As measured, SnS2 (P-3m1) has an electron affinity of 4.16 eV (single crystal, 300 K, slight surface contamination, possible band bending, XPS and IPES). Calculations on a sheet of 2H-SnS2 (3 layers) with PBE+D3(BJ) yield an electron affinity of 5.22 eV.
Calculations on the (010) surface of In2GaAlP4 (space group Cm) (6.0 Å film) with DFT (PBE) yield an electron affinity of 4.33 eV.